Calculated properties

In2Al3Sb5 (I-4m2)
functional: HSE06
calculated least direct gap: 1.43 eV
calculated band gap with spin-orbit coupling: 1.19 eV

In$_3$Te$_4$ (R-3m), spin-orbit: if heavy
functional: Ziman's formula (on r2SCAN's electron-phonon coupling, with PBEsol's spin-orbit correction)
rise of the phonon-limited resistivity with temperature at 300 K in r2SCAN, with any correction for spin-orbit coupling: 0.338 % per K

ordered CaGe$_{0.5}$Si$_{1.5}$ (Imm2)
functional: r2SCAN
ratio of the second-greatest to the greatest of the three principal plasma energies: 0.96
share of sunlight that a flat surface absorbs: 41 %
transmittance of daylight through a film 10 nm thick: 40 %
plasmonic quality −ε1/ε2 at 555 nm: 0.00
reflectance at 555 nm: 43 %
contrast of the reflectance between polarisations at 555 nm: 5 points

Re$_4$PS$_8$Br$_2$ (P-1), (001) surface
functional: r2SCAN+rVV10
ionization potential: 6.06 eV